We ran r2SCAN+rVV10 on Pm-3m NbIr3(100) on P4/mmm FePd(100), fit 4 and found that its separation work is 4.28 J m⁻², its shortest interfacial contact distance is 2.35 Å and its ΔΦ (NbIr3 relative to FePd) is 1.12 eV. When F-43m InP(110) on R-3m B6As(10-11) is calculated with r2SCAN+rVV10, the separation work is 1.94 J m⁻², the shortest interfacial contact distance is 2.03 Å and the interface dipole is -0.761 eV. When matlockite-type CaHBr(001) deposited on cubic GaAs(110) is calculated with r2SCAN+rVV10, the separation work is 0.233 J m⁻², the shortest interfacial contact distance is 3.59 Å and the interface dipole is -0.115 eV. We ran r2SCAN+rVV10 on orthorhombic Ru4Si3(001) deposited on monoclinic Cu2SnS3(010) (remark: this method failed a lab check: work of separation) and found that its separation work is 2.39 J m⁻². We ran r2SCAN+rVV10 on tetragonal SrGa4(112) deposited on orthorhombic TiSi(001) and found that its separation work is 1.81 J m⁻², its shortest interfacial contact distance is 2.29 Å and its ΔΦ (SrGa4 relative to TiSi) is -0.133 eV. When Fdd2 Au2O3(010) on Pm-3m SrTiO3(110) is calculated with r2SCAN+rVV10, the separation work is 2.14 J m⁻², the shortest interfacial contact distance is 1.99 Å and the interface dipole is 1.02 eV. When monoclinic La2SiO5(010) deposited on tetragonal SnO2(100), fit 3 is calculated with r2SCAN+rVV10, the separation work is 1.42 J m⁻², the shortest interfacial contact distance is 2.01 Å and the interface dipole is -1.95 eV. When hexagonal WC(10-10) deposited on olivine-type BeAl2O4(010), fit 2 is calculated with r2SCAN+rVV10 (remark: this method failed a lab check: work of separation), the separation work is 1.18 J m⁻². When body-centered cubic Na(110) deposited on tetragonal TiH2(101) is calculated with r2SCAN+rVV10, the separation work is 0.863 J m⁻², the shortest interfacial contact distance is 2.23 Å and the ΔΦ (Na relative to TiH2) is -1.15 eV. We ran r2SCAN+rVV10 on monoclinic Ag2SiS3(10-1) deposited on cubic Ge(111), fit 2 and found that its separation work is 1.14 J m⁻², its shortest interfacial contact distance is 2.32 Å and its interface dipole is 0.102 eV. We ran r2SCAN+rVV10 on P-6m2 NbN(10-10) on Fm-3m Cs2PbCl6(100) (remark: this method failed a lab check: work of separation) and found that its separation work is 0.187 J m⁻². We ran r2SCAN+rVV10 on tetragonal Bi2OS2(001) deposited on tetragonal SrHCl(001) and found that its separation work is 0.467 J m⁻², its shortest interfacial contact distance is 3.12 Å and its interface dipole is -0.303 eV. When a Pb(111) coating on tungsten carbide-structured TaN(10−10) is calculated with r2SCAN+rVV10, the ideal work of separation (W_sep) is 0.910 J m⁻², the work of adhesion (capped at twice the metal surface energy) is 0.912 J m⁻², the contact angle is 16.4 degrees and the interfacial distance is 2.58 Å. When orthorhombic WP2(010) deposited on hexagonal Mg(10-10) is calculated with r2SCAN+rVV10, the separation work is 1.73 J m⁻², the shortest interfacial contact distance is 2.50 Å and the ΔΦ (WP2 relative to Mg) is 1.23 eV. We ran r2SCAN+rVV10 on cubic ScAs(100) deposited on tetragonal Zn3P2(001) (remark: this method failed a lab check: work of separation) and found that its separation work is 0.949 J m⁻². When tetragonal Ti5Se4(110) deposited on body-centered cubic W(110) is calculated with r2SCAN+rVV10, the separation work is 2.32 J m⁻², the shortest interfacial contact distance is 2.52 Å and the ΔΦ (Ti5Se4 relative to W) is -1.44 eV. When cubic Cu3Au(100) deposited on tetragonal Ba2Nb5O9(001) is calculated with r2SCAN+rVV10, the separation work is 1.45 J m⁻², the shortest interfacial contact distance is 2.27 Å and the ΔΦ (Cu3Au relative to Ba2Nb5O9) is 1.47 eV. We ran r2SCAN+rVV10 on Pm-3m YMg(110) on Pnma CaZrO3(010) (remark: this method failed a lab check: work of separation) and found that its separation work is 1.66 J m⁻². When tetragonal CaO2(001) deposited on tetragonal RbN3(001) is calculated with r2SCAN+rVV10, the separation work is 0.283 J m⁻², the shortest interfacial contact distance is 2.58 Å and the interface dipole is 0.000517 eV. We ran r2SCAN+rVV10 on cubic LaS(100) deposited on cubic PdCu3(100) and found that its separation work is 2.17 J m⁻², its shortest interfacial contact distance is 2.57 Å and its ΔΦ (LaS relative to PdCu3) is -2.86 eV. When orthorhombic GeSe(100) deposited on orthorhombic Ba3P4(010) is calculated with r2SCAN+rVV10, the separation work is 0.646 J m⁻², the shortest interfacial contact distance is 2.47 Å and the interface dipole is 1.37 eV. When face-centered cubic Al(111) deposited on tetragonal Nb5Ge3(101), fit 3 is calculated with r2SCAN+rVV10, the separation work is 2.95 J m⁻², the shortest interfacial contact distance is 2.63 Å and the ΔΦ (Al relative to Nb5Ge3) is 0.361 eV. We ran r2SCAN+rVV10 on an In(101) coating on CaO(001) (remark: this method failed a lab check: a work of adhesion's change between two substrates) and found that its ideal work of separation (W_sep) is 0.640 J m⁻², its work of adhesion (capped at twice the metal surface energy) is 0.637 J m⁻² and its contact angle is 76.5 degrees. We ran r2SCAN+rVV10 on fcc Co(111) deposited on cubic CaTe(100) (remark: this method failed a lab check: work of separation) and found that its separation work is 1.35 J m⁻².